compound, space group, system, theory, result
Hf4ZrBN4, I4/m, -, r²SCAN, lattice constant a 7.272 Å; lattice constant c 4.564 Å; density 12.00 g/cm³; mean distance to the nearest neighbour 2.248 Å
CaPb2S3, P-3m1, on the lattice of CaSn2S3, HSE, elastic constant C33 105.3 GPa; elastic constant C44 54.95 GPa; Poisson's ratio (Hill average) 0.276; longitudinal speed of sound in a polycrystal 4.379 km/s; transverse speed of sound in a polycrystal 2.435 km/s; elastic Debye temperature 278.2 K